Computed values

We ran a mean-field microkinetic model on optB88-vdW//rev-vdW-DF2 (worse than guessing on published processes) on thermally driven ALD of Rh on Rh(211) with rhodium 2,4-pentanedionate, Rh(C5H7O2)3, followed by O₂ (doses: 10 Pa for 2 s then 100 Pa for 10 s, with 5 s purges, acac: acetylacetonate) (remark: this model missed its lab check; every site acts as a step edge in the model; the model has no sink for the precursor's carbon, so any that stays limits growth; no sign that the precursor is stable; crowding rests on a rough rule; saturation is unsure, as dense layers rebuild the surface) and found that its highest temperature of the ALD window (scanned from 50 to 400 °C) is 400 °C.